DFT results

At the HSE06 on r2SCAN geometries level, a Ga atom (neighbours O at 1.83, 1.85, 1.86 and 1.87 Å; nearest metal Ga at 3.09 Å; 4.55 Å from the defect) at an O vacancy (charge +1; the missing O was bonded to 3 Ga; nearest metals Ga at 1.6 Å, Ga at 1.9 Å, Ga at 2.3 Å, Ga at 3.0 Å and Ga at 3.7 Å) in amorphous Ga2O3 (remark: a learned potential made the glass; this form is never the stable one in HSE06) shows a s-orbital spin population in the atom's PAW sphere of 0.002 electrons, a p spin population ρp inside the atom's PAW sphere of 0.003 electrons and a d component of the site-projected spin magnetisation (PAW sphere) of 0.001 electrons. At the r²SCAN level, a Ga atom (neighbours O at 1.78, 1.84, 1.84 and 1.90 Å; nearest metal Zn at 2.82 Å; 3.33 Å from the defect) at interstitial H (charge 0; as H on metal; nearest metals Zn at 1.7 Å, Zn at 1.7 Å, In at 3.0 Å, Ga at 3.3 Å and Zn at 3.7 Å) in amorphous oxide with a metal composition of In:Ga:Zn = 5:1:6 (remark: a learned potential made the glass; the structure isn't a minimum in HSE06; this form is never the stable one in HSE06) shows a s-orbital spin population in the atom's PAW sphere of -0.001 electrons, a p spin population ρp inside the atom's PAW sphere of -0.002 electrons and a d component of the site-projected spin magnetisation (PAW sphere) of 0.002 electrons. According to HSE06 on r2SCAN geometries, a Ga atom (neighbours O at 1.81, 1.84, 1.85 and 1.90 Å; nearest metal Zn at 3.05 Å; 3.14 Å from the defect) at interstitial H (charge 0; as H on metal; nearest metals Zn at 1.7 Å, In at 2.2 Å, Ga at 2.7 Å, Ga at 3.1 Å and Ga at 3.2 Å) in amorphous InGaZnO4 (remark: a learned potential made the glass; the structure isn't a minimum in HSE06; this form is never the stable one in HSE06) has a s-orbital spin population in the atom's PAW sphere of -0.002 electrons, a p spin population ρp inside the atom's PAW sphere of -0.003 electrons and a d component of the site-projected spin magnetisation (PAW sphere) of 0.001 electrons. According to r²SCAN, an In atom (neighbours O at 2.05, 2.10, 2.15, 2.22 and 2.22 Å; nearest metal Ga at 3.15 Å; 4.66 Å from the defect) at an O vacancy (charge +1; the missing O was bonded to 4 In; nearest metals In at 2.1 Å, In at 2.2 Å, In at 2.5 Å, In at 2.6 Å and In at 3.6 Å) in amorphous In-Ga-Zn oxide (In:Ga:Zn = 3:1:1) (remark: a learned potential made the glass; the structure isn't a minimum in HSE06; this form is never the stable one in HSE06) has a s-orbital spin population in the atom's PAW sphere of 0.004 electrons, a p spin population ρp inside the atom's PAW sphere of 0.005 electrons and a d component of the site-projected spin magnetisation (PAW sphere) of 0.001 electrons. According to r²SCAN, an In atom (neighbours O at 2.07, 2.16, 2.19, 2.27 and 2.32 Å; nearest metal Zn at 2.94 Å; 1.99 Å from the defect) at an O vacancy (charge +1; the missing O was bonded to 4 In; nearest metals In at 2.0 Å, In at 2.0 Å, In at 2.3 Å, In at 3.6 Å and In at 3.7 Å) in amorphous oxide with a metal composition of In:Ga:Zn = 5:1:3 (remark: a learned potential made the glass; it may ionize in a larger cell; this form is never the stable one in HSE06) has a s-orbital spin population in the atom's PAW sphere of 0.040 electrons, a p spin population ρp inside the atom's PAW sphere of 0.030 electrons and a d component of the site-projected spin magnetisation (PAW sphere) of 0.006 electrons. According to LAK on r2SCAN geometries, a Zn atom (neighbours O at 1.86 and 1.89 Å; nearest metal Zn at 2.65 Å; 2.22 Å from the defect) with the most spin in its sphere at an O vacancy holding one H (charge 0; as H on metal; the missing O was bonded to 1 In and 3 Zn; nearest metals Zn at 2.0 Å, Zn at 2.2 Å, Zn at 2.3 Å, In at 2.4 Å and Zn at 2.7 Å) in amorphous In-Zn oxide (In:Zn = 1:2) (remark: a learned potential made the glass; it may ionize in a larger cell; this form is never the stable one in HSE06) has a s-orbital spin population in the atom's PAW sphere of 0.066 electrons, a p spin population ρp inside the atom's PAW sphere of 0.064 electrons and a d component of the site-projected spin magnetisation (PAW sphere) of 0.016 electrons. According to HSE06 on r2SCAN geometries, an O atom (neighbours Ga at 1.85 Å (which has 4 O), Zn at 2.07 Å (5 O), In at 2.09 Å (5 O); 2.71 Å from the defect) at an O vacancy (charge +1; the missing O was bonded to 2 In, 1 Ga and 1 Zn; nearest metals In at 2.1 Å, Zn at 2.2 Å, In at 2.4 Å, Ga at 3.0 Å and Zn at 3.1 Å) in amorphous oxide with a metal composition of In:Ga:Zn = 1:3:2 (remark: a learned potential made the glass; this form is never the stable one in HSE06) has a s-orbital spin population in the atom's PAW sphere of 0.010 electrons and a p spin population ρp inside the atom's PAW sphere of 0.043 electrons. According to LAK on r2SCAN geometries, an O atom (neighbours Zn at 2.01 Å (which has 4 O), Zn at 2.02 Å (4 O), In at 2.06 Å (4 O), Zn at 2.07 Å (4 O); 2.97 Å from the defect) at an O vacancy (charge +1; the missing O was bonded to 2 In and 2 Zn; nearest metals Zn at 2.0 Å, In at 2.3 Å, Zn at 2.5 Å, In at 2.9 Å and Zn at 3.3 Å) in a-InZnO (In:Zn = 1:5) (remark: a learned potential made the glass; it may ionize in a larger cell; this form is never the stable one in HSE06) has a s-orbital spin population in the atom's PAW sphere of 0.009 electrons and a p spin population ρp inside the atom's PAW sphere of 0.064 electrons. At the r²SCAN level, an O atom (neighbours Ga at 1.83 Å (which has 3 O), Ga at 1.91 Å (5 O), Ga at 1.93 Å (5 O); 2.63 Å from the defect) at an O vacancy (charge +1; the missing O was bonded to 4 Ga; nearest metals Ga at 1.9 Å, Ga at 2.2 Å, Ga at 2.3 Å, Ga at 2.4 Å and Ga at 3.5 Å) in amorphous In-Ga oxide (In:Ga = 1:5) (remark: a learned potential made the glass; it may ionize in a larger cell; this form is never the stable one in HSE06) shows a s-orbital spin population in the atom's PAW sphere of 0.008 electrons and a p spin population ρp inside the atom's PAW sphere of 0.045 electrons. According to r²SCAN, an O atom (neighbours Ga at 1.87 Å (which has 5 O), Ga at 1.93 Å (4 O), In at 2.15 Å (6 O); 2.85 Å from the defect) at an O vacancy (charge +1; the missing O was bonded to 1 In, 2 Ga and 1 Zn; nearest metals Ga at 1.8 Å, In at 2.3 Å, Zn at 2.7 Å, Ga at 2.8 Å and Zn at 3.2 Å) in amorphous oxide with a metal composition of In:Ga:Zn = 1:4:1 (remark: a learned potential made the glass; this form is never the stable one in HSE06) has a s-orbital spin population in the atom's PAW sphere of 0.008 electrons and a p spin population ρp inside the atom's PAW sphere of 0.042 electrons. At the HSE06 on r2SCAN geometries level, a Zn atom (neighbours O at 1.90, 1.97 and 1.99 Å; nearest metal Zn at 2.90 Å; 1.99 Å from the defect) with the most spin in its sphere at an O vacancy (charge +1; the missing O was bonded to 4 Zn; nearest metals Zn at 2.0 Å, Zn at 2.0 Å, Zn at 2.1 Å, Zn at 2.2 Å and Zn at 2.8 Å) in a-GaZnO (Ga:Zn = 1:5) (remark: a learned potential made the glass; it may ionize in a larger cell; this form is never the stable one in HSE06) shows a s-orbital spin population in the atom's PAW sphere of 0.034 electrons, a p spin population ρp inside the atom's PAW sphere of 0.027 electrons and a d component of the site-projected spin magnetisation (PAW sphere) of 0.006 electrons. According to HSE06 on r2SCAN geometries, a Ga atom (neighbours O at 1.90, 1.91, 1.91, 1.97 and 2.01 Å; nearest metal Ga at 2.84 Å; 5.17 Å from the defect) at an O vacancy (charge +1; the missing O was bonded to 3 Ga; nearest metals Ga at 1.9 Å, Ga at 2.1 Å, Ga at 2.4 Å, Ga at 2.4 Å and Ga at 3.2 Å) in a-GaZnO (Ga:Zn = 5:1) (remark: a learned potential made the glass; this form is never the stable one in HSE06) has a s-orbital spin population in the atom's PAW sphere of 0.002 electrons, a p spin population ρp inside the atom's PAW sphere of 0.003 electrons and a d component of the site-projected spin magnetisation (PAW sphere) of 0.001 electrons. According to HSE06 on r2SCAN geometries, an In atom (neighbours O at 2.09, 2.16, 2.16, 2.31 and 2.57 Å; nearest metal Ga at 3.18 Å; 2.05 Å from the defect) with the most spin in its sphere at an O vacancy holding one H (charge 0; as H on metal; the missing O was bonded to 1 In, 1 Ga and 2 Zn; nearest metals In at 2.0 Å, In at 2.0 Å, Zn at 2.1 Å, Ga at 2.6 Å and Zn at 3.3 Å) in amorphous oxide with a metal composition of In:Ga:Zn = 1:1:2 (remark: a learned potential made the glass; it may ionize in a larger cell; this form is never the stable one in HSE06) has a s-orbital spin population in the atom's PAW sphere of 0.078 electrons, a p spin population ρp inside the atom's PAW sphere of 0.041 electrons and a d component of the site-projected spin magnetisation (PAW sphere) of 0.011 electrons. At the HSE06 on r2SCAN geometries level, a Ga atom (neighbours O at 1.82, 1.92 and 1.92 Å; nearest metal Zn at 3.06 Å; 1.77 Å from the defect) with the most spin in its sphere at an O vacancy (charge +1; the missing O was bonded to 2 Ga and 1 Zn; nearest metals Ga at 1.8 Å, Zn at 2.2 Å, Ga at 2.9 Å, Zn at 2.9 Å and Ga at 3.2 Å) in a-GaZnO (Ga:Zn = 1:1) (remark: a learned potential made the glass; this form is never the stable one in HSE06) shows a s-orbital spin population in the atom's PAW sphere of 0.144 electrons, a p spin population ρp inside the atom's PAW sphere of 0.127 electrons and a d component of the site-projected spin magnetisation (PAW sphere) of 0.004 electrons. According to HSE06 on r2SCAN geometries, a Ga atom (neighbours O at 1.78, 1.86 and 1.87 Å; nearest metal Ga at 2.88 Å; 1.71 Å from the defect) with the most spin in its sphere at an O vacancy (charge +1; the missing O was bonded to 2 Ga and 1 Zn; nearest metals Ga at 1.7 Å, Ga at 1.7 Å, Zn at 2.2 Å, Zn at 2.7 Å and Zn at 3.6 Å) in amorphous Ga-Zn oxide (Ga:Zn = 1:2) (remark: a learned potential made the glass; this form is never the stable one in HSE06) has a s-orbital spin population in the atom's PAW sphere of 0.047 electrons, a p spin population ρp inside the atom's PAW sphere of 0.087 electrons and a d component of the site-projected spin magnetisation (PAW sphere) of 0.014 electrons. At the LAK on r2SCAN geometries level, a Zn atom (neighbours O at 1.94, 2.00 and 2.03 Å; nearest metal Zn at 2.84 Å; 1.81 Å from the defect) with the most spin in its sphere at an O vacancy (charge +1; the missing O was bonded to 4 Zn; nearest metals Zn at 1.8 Å, Zn at 2.1 Å, Zn at 2.7 Å, Zn at 2.8 Å and Ga at 3.5 Å) in amorphous oxide with a metal composition of In:Ga:Zn = 1:3:6 (remark: a learned potential made the glass; this form is never the stable one in HSE06) shows a s-orbital spin population in the atom's PAW sphere of 0.083 electrons, a p spin population ρp inside the atom's PAW sphere of 0.063 electrons and a d component of the site-projected spin magnetisation (PAW sphere) of -0.005 electrons.